Computed values

## (110)-oriented copper with 11.2 × 10¹⁴ sulfur atoms/cm² added to its bare surface, recoil ejection of S from the surface, single trajectory, topmost S bonded to 4 Cu atoms of the slab and given 6.542 eV of kinetic energy along the outward normal, 0.72 nm² supercell, T = 0 K
r2SCAN molecular dynamics results
local moment μ_S (within atomic spheres, t = 104.25 fs): 1.06 μ_B